DFT results

With PBEsol, we obtain for a (10-10) film of TiCoGe (about 10 Å thick (on the ordered crystal's own axes), with Pd for the outermost Co) a work function φ of 4.84 eV.

Calculations on the hexagonal PbSe(11$\bar{2}$0) surface [#194] (8.4 Å film) with SCAN (remark: doubtful: it includes the strain energy of another functional's geometry) yield a surface energy of 0.32 J m-2.

Calculations on an indium atom occupying a lead lattice site (site 1 of 2) in orthorhombic Pb$_3$O$_4$ [#55] (1 in 12) with PBEsol yield a ΔE$_{sub}$ of -0.71 eV.

With SCAN+rVV10, we obtain for a sulfur atom occupying a carbon lattice site (site 1 of 3) in 6H-SiC (1 in 24) (remark: doubtful: the cell, or its vacuum, may be too small for this result) a theoretical largest spacing between adjacent energy levels near the Fermi level of 0.394 eV. In the lab, undoped SiC (6H, P63mc) shows a band gap of 2.86 eV (298 K, indirect).